{"formula": "β-gallium oxide", "sg": "C2/m, #12", "case": "H_i-Sn_Ga, charge 0, on the Ga site with 6 O at 1.94 to 2.07 Å, atom: Sn with 6 O at 2.02 to 2.12 Å, part of the defect", "xc": "HSE06 ΔSCF on r2SCAN geometries", "remark": "such values missed their lab check, which had only other elements", "core-level Sn 3d binding-energy shift (relative to Sn on Ga's site at charge +1) [eV]": -0.37}